Simulation summary

We ran r²SCAN+rVV10 on the reaction Al* + F* + C2H6(g) → Al(C2H5)* + HF(g) at a top Al atom (originally bonded to 3 O and 3 F) on fluorinated α-Al2O3(0001) with 15.3×10¹⁴ F/cm² (lateral cell area of 1.37 nm²) (remark: not checked against measurements) and found that its energy change on ligand uptake is 3.27 eV. When the reaction Al* + F* + Zn(C2H5)2(g) → Al(C2H5)* + ZnF(C2H5)(g) at a top Al atom (originally bonded to 5 F) on AlF3 in amorphous form (lateral cell area of 1.39 nm²) is calculated with r²SCAN+rVV10 (remark: not checked against measurements; one site of one small amorphous model), the energy change on ligand uptake is 0.69 eV. When the reaction Zr(acac)* + F* + Hacac(g) → Zr(acac)2* + HF(g) at a top Zr atom (originally bonded to 6 F) on β-ZrF4(-111) (1.80 nm² cell) is calculated with RPBE//r²SCAN+rVV10 (remark: not checked against measurements), the energy change on ligand uptake is 0.80 eV. We ran r²SCAN+rVV10 on the reaction Hf* + F* + Sn(acac)2(g) → Hf(acac)* + SnF(acac)(g) at a top Hf atom (originally bonded to already come out onto the surface, 6.3 Å from its site, and has 6 F) on F-covered monoclinic HfO2(-111), 18.3 F atoms/nm² (restructured surface, 1.31 nm² supercell) (remark: not checked against measurements; the surface has many rebuilt forms, and lower ones may exist; the surface is metastable, as it has a lower form) and found that its energy change on ligand uptake is -1.29 eV.